{"compound": "zinc-blende SiGe", "space_group": "F-43m", "system": "vacancy of Ge, an ordered alloy, charge -3, spin 1/2, about C2v symmetry, nucleus: Ge with 4 Si at 2.41 to 2.46 Å, 4.35 Å from the atom with the most spin, mean of 4 alike", "method": "HSE06", "remark": "a lower, rearranged state exists; the state is in doubt; the isotropic part lacks core polarization", "isotropic ⁷³Ge hyperfine coupling a [MHz]": -6.36, "axial ⁷³Ge hyperfine coupling b (A∥ = a + 2b) [MHz]": -0.80}